DFT results

Q: What does DD-RSH-CAM give for Pb(Al) in GaAlSb₂ (space group P-4m2, #115) (alloy with ordered site occupancies)?
A: The d_NN(Pb–Sb) at q = +1 is 2.85 angstrom, the Δr(Pb) from the lattice site, q = +1 is 0.03 angstrom, the d_NN(Pb–Sb) at q = 0 is 2.91 angstrom and the Δr(Pb) from the lattice site, q = 0 is 0.09 angstrom.